DFT results

Cu5Al, (10-10) thin film, about 8 Å thick ({11-20} on the underlying hexagonal axes), with Ru for the outermost Cu
functional: HSE06
DOS within ~0.2 eV of E_F: 0.386 states/eV per atom

ZrAuCu in P-6m2, (11-20) surface, 6.7 Å film
functional: r2SCAN+SOC
DOS within ~0.2 eV of E_F: 0.997 states/eV per atom

(110)-oriented CaLaNiCu surface in Amm2, no. 38, 4.3 Å film
functional: HSE06
DOS within ~0.2 eV of E_F: 0.745 states/eV per atom

(0001)-oriented Au3Cu surface in P63/mmc, no. 194, 11.7 Å film
functional: PBEsol
remark: doubtful
DOS within ~0.2 eV of E_F: 0.321 states/eV per atom

TiPdZn2 in F-43m, no. 216
functional: r²SCAN
DOS within ~0.2 eV of E_F: 0.472 states/eV per atom
avg. Fermi velocity v_F: 3.344 10⁵ m/s

NiCu2Sn4 in C2/m, (001) surface, 5.1 Å film
functional: PBEsol
remark: doubtful
DOS within ~0.2 eV of E_F: 0.363 states/eV per atom

TiV2C in Cmcm, no. 63
functional: rMS-RPBEl
DOS within ~0.2 eV of E_F: 0.697 states/eV per atom

(10-10)-oriented ZrTiMn4 surface in P-3m1, no. 164, 4.1 Å film
functional: PBEsol
remark: doubtful
DOS within ~0.2 eV of E_F: 1.440 states/eV per atom
near-E_F spin polarization: -3.15 %
max. atomic spin moment m_s: 3.328 μB

(10-10)-oriented Y3PdAl5 surface in P-62m, no. 189, 18.1 Å film
functional: r2SCAN+SOC
DOS within ~0.2 eV of E_F: 0.524 states/eV per atom

YScInAl in F-43m, no. 216
functional: r²SCAN
DOS within ~0.2 eV of E_F: 0.430 states/eV per atom

(100)-oriented Ba3Sr surface in C2/m, no. 12, 12.2 Å film
functional: r²SCAN
DOS within ~0.2 eV of E_F: 1.528 states/eV per atom

(110)-oriented Ru4RhAl5 surface in P4/m, no. 83, 9.4 Å film
functional: HSE06
DOS within ~0.2 eV of E_F: 0.442 states/eV per atom

Pd5Ni2 in I4/mmm, no. 139
functional: LDA
DOS within ~0.2 eV of E_F: 1.849 states/eV per atom
near-E_F spin polarization: -35.40 %
max. atomic spin moment m_s: 0.759 μB

HfPdCu, (110) film, about 7 Å thick, with Co for the outermost Cu
functional: PBEsol
DOS within ~0.2 eV of E_F: 0.947 states/eV per atom
near-E_F spin polarization: -51.48 %
max. atomic spin moment m_s: 1.140 μB

CsCl-type VRu
functional: BLYP
DOS within ~0.2 eV of E_F: 1.739 states/eV per atom
avg. Fermi velocity v_F: 2.988 10⁵ m/s

Co2Pd3Ni4 in C2/m, (001) surface, 22.0 Å film
functional: r²SCAN
DOS within ~0.2 eV of E_F: 0.947 states/eV per atom
near-E_F spin polarization: -73.93 %
max. atomic spin moment m_s: 2.250 μB

TaNb4Mo5 in P4/mmm, no. 123
functional: r²SCAN
DOS within ~0.2 eV of E_F: 0.629 states/eV per atom

ZrSbSe in Immm, no. 71
functional: r²SCAN
DOS within ~0.2 eV of E_F: 0.201 states/eV per atom
isotropic shear modulus μ (Hill approximation): 51.26 GPa
VRH Young's modulus: 127.4 GPa
VRH Poisson's ratio: 0.243
speed of sound (longitudinal, polycrystalline): 4.694 km/s
aggregate shear-wave velocity V_S: 2.736 km/s

ScRhPtIn, (100) thin film, about 11 Å thick, with Cd for the outermost In
functional: HSE06
DOS within ~0.2 eV of E_F: 0.379 states/eV per atom

(100)-oriented BaIr2In5 surface in Immm, no. 71, 10.9 Å film
functional: LDA
DOS within ~0.2 eV of E_F: 0.542 states/eV per atom

MgHfBi, (100) thin film, about 11 Å thick ({110} on the underlying tetragonal axes)
functional: r²SCAN
DOS within ~0.2 eV of E_F: 0.424 states/eV per atom

Sc2IrCoGa4 in Amm2
functional: r²SCAN
DOS within ~0.2 eV of E_F: 0.642 states/eV per atom

(001)-oriented rock-salt YS surface in Fm-3m, no. 225, 8.2 Å film
functional: HSE06
DOS within ~0.2 eV of E_F: 0.267 states/eV per atom

HfTiMoPd in P4mm, no. 99
functional: PBEsol
DOS within ~0.2 eV of E_F: 0.667 states/eV per atom
avg. Fermi velocity v_F: 3.628 10⁵ m/s
isotropic shear modulus μ (Hill approximation): 60.16 GPa
VRH Young's modulus: 161.9 GPa
c11: 269.4 GPa
c12: 139.7 GPa